Simulation summary

At the GGA-PBEsol level, SrCa (P4/mmm) shows a highest zone-centre vibration of the computed cell of 139.1 cm⁻¹.

According to PET-OMat-S (machine-learned potential), Mg4As2S (P3m1) (P3m1 order with 25% unlike pairs) has a highest zone-centre vibration of the computed cell of 395.9 cm⁻¹ and an energy relative to the P-6m2 order with 100% unlike pairs of 98.09 meV/atom.

According to rigid-ion Morse (force field), MgO (Fm-3m) has a highest zone-centre vibration of the computed cell of 689.4 cm⁻¹.

At the GGA-PBE level, a freestanding sheet of PbO shows a highest zone-centre vibration of the computed cell of 453.9 cm⁻¹.